DFT results

| Crystal | System | Theory | Geometric thickness (center to center of the outermost atoms) [Å] | Average outward breathing displacement of the defect's nearest neighbours [Å] | Maximum host-atom displacement Δr$_{max}$ [Å] |
|---|---|---|---|---|---|
| ZnPS$_{3}$ | neutral vacancy on the phosphorus sublattice in a sheet, supercell size: 30 atoms | HSE06 hybrid DFT | 4.484 | -0.387 | 1.876 |